Simulation summary

compound	system	method	remark	initial-state chemical shift of the O 1s binding energy from its mean in the defect-free film [eV]	initial-state ΔBE(O 1s) vs. the same atom without the defect [eV]
a-InGaZnO$_{4}$ (cooling rate 270 K/ps)	O atom (bonded to 3 In; 2.93 Å from the defect) at an O vacancy holding two H (charge +2; as one H on metal and a hydroxyl; the missing O was bonded to 1 In, 1 Ga and 2 Zn; nearest metals Ga at 1.8 Å, In at 2.1 Å, Zn at 2.4 Å, Zn at 2.5 Å and In at 3.5 Å)	DFT-r2SCAN	not checked against measurements; a learned potential made the glass; without the cell's charged background, about 0.2 eV higher per unit of positive charge; with the core hole its sign may differ	0.20	0.31